{"compound": "gas-phase reaction SnH2Br2 → SnH2Br + Br", "method": "a collision-limit estimate on CCSD(T)//PBE0-D3(BJ)", "remark": "not checked against measurements", "log10 of an upper bound on the high-pressure rate constant in s⁻¹ (200 °C)": -18.8, "log10 of an upper bound on the high-pressure rate constant in s⁻¹ (300 °C)": -12.6, "log10 of an upper bound on the high-pressure rate constant in s⁻¹ (400 °C)": -8.2}